Calculated properties

[r2SCAN+rVV10] a 5-atom Ni cluster on β-Si3N4(10-10) with 4.5 NH2 and 4.5 NH per nm², unreacted with the surface (remark: this method missed its lab check; an atom lies within the surface; rests on an intact structure that is metastable against reacting with the surface; the flat form isn't level): energy of the heaped or upright form less the flat-lying form = -1.02 eV
[r2SCAN+rVV10] Zn_5/RuO2(110) (clean surface), unreacted on the surface (remark: this method missed its lab check; the slab's magnetism may be an artefact): energy of the heaped or upright form less the flat-lying form = 0.45 eV
[DFT-PBEsol] In 5-mer on Si(111) with a complete CH3 termination of one CH3 on every top Si atom, unreacted on the surface (remark: the same calculation in r2SCAN+rVV10 missed its lab check; the flat form isn't level): energy of the heaped or upright form less the flat-lying form = -0.09 eV
[RPBE] Fe_5/RuAl(110) (clean surface), unreacted on the surface (remark: the same calculation in r2SCAN+rVV10 missed its lab check; its magnetic state differs between methods): energy of the heaped or upright form less the flat-lying form = 0.72 eV
[DFT-PBEsol] Nb_5/GaN(10-10) (clean surface), unreacted on the surface (remark: the same calculation in r2SCAN+rVV10 missed its lab check; a larger cell may hold a lower, longer shape): energy of the heaped or upright form less the flat-lying form = 0.75 eV
[DFT-PBEsol] Mn_5/β-Mo2N(001) (bare surface), unreacted on the surface (remark: the same calculation in r2SCAN+rVV10 missed its lab check; rests on an intact structure that is metastable against reacting with the surface): energy of the heaped or upright form less the flat-lying form = 0.47 eV
[DFT-PBEsol] Rh_3 cluster on the hydroxylated (-111) surface of monoclinic HfO2 with 2.3 nm⁻² terminal OH and 2.3 nm⁻² bridging OH, unreacted on the surface (remark: the same calculation in r2SCAN+rVV10 missed its lab check; rests on an intact structure that is metastable against reacting with the surface): energy of the heaped or upright form less the flat-lying form = -0.04 eV
[r2SCAN+rVV10] a 5-atom Ni cluster on Ir(111), unreacted with the surface (remark: this method missed its lab check): energy of the heaped or upright form less the flat-lying form = 0.84 eV
[DFT-PBEsol] a 5-atom Nb cluster on bare rutile TiO2(110), unreacted with the surface (remark: the same calculation in r2SCAN+rVV10 missed its lab check; rests on an intact structure that is metastable against reacting with the surface; depends on the slab's thickness): energy of the heaped or upright form less the flat-lying form = -0.99 eV
[RPBE] 3-atom Pt cluster on θ-TaN(0001) with a full layer of NH in the sites of the next N, unreacted on the surface (remark: the same calculation in r2SCAN+rVV10 missed its lab check; another search's cluster is lower in this method; rests on an intact structure that is metastable against reacting with the surface; an idealized termination): energy of the heaped or upright form less the flat-lying form = -0.85 eV
[DFT-PBEsol] a 3-atom Sb cluster on monolayer 1T-PtSe2, unreacted with the surface (remark: the same calculation in r2SCAN+rVV10 missed its lab check): energy of the heaped or upright form less the flat-lying form = 0.79 eV
[DFT-PBEsol] a 3-atom Nb cluster on TiN(111), with a full layer of O in the places of the next N, unreacted with the surface (remark: the same calculation in r2SCAN+rVV10 missed its lab check; rests on an intact structure that is metastable against reacting with the surface; an idealized termination): energy of the heaped or upright form less the flat-lying form = 1.57 eV
[r2SCAN+rVV10] adsorbed Pd cluster of size n = 6 on an isolated MoS2 monolayer with a 1/16 fraction of S vacancies in its top S plane, unreacted on the surface (remark: this method missed its lab check; the flat form isn't level): energy of the heaped or upright form less the flat-lying form = -0.81 eV
[r2SCAN+rVV10] 6-atom manganese cluster on the (111) surface of platinum, unreacted on the surface (remark: this method missed its lab check): energy of the heaped or upright form less the flat-lying form = 1.80 eV
[HSE06+D3(BJ)//r2SCAN+rVV10] a 2-atom Re cluster on monolayer h-BN, unreacted with the surface (remark: the same calculation in r2SCAN+rVV10 missed its lab check; the flat form may be barely stable, or a saddle): energy of the heaped or upright form less the flat-lying form = -0.27 eV
[r2SCAN+rVV10] antimony cluster (n = 3) on a monolayer MoTe2 support, unreacted on the surface (remark: this method missed its lab check): energy of the heaped or upright form less the flat-lying form = 0.29 eV
[DFT-PBEsol] iron cluster (n = 4) on a monolayer MoSe2 support, unreacted on the surface (remark: the same calculation in r2SCAN+rVV10 missed its lab check; rests on an intact structure that is metastable against reacting with the surface; the flat form isn't level): energy of the heaped or upright form less the flat-lying form = -0.80 eV
[r2SCAN+rVV10] cluster of 6 gold atoms on adsorbate-free CoSi2(111) whose surface is a Si-Co-Si trilayer, unreacted on the surface (remark: this method missed its lab check; the heaped form may be barely stable, or a saddle): energy of the heaped or upright form less the flat-lying form = 0.42 eV